Computed values

Crystal  Symmetry  Case  Theory  Remark  Substitution energy [eV]
orthorhombic La3AlO6  Cmc21  Se at the O position (SeO) (site 3 of 4), 1/24 substitution  DFT-LDA  doubtful: it includes the strain energy of another functional's geometry  4.34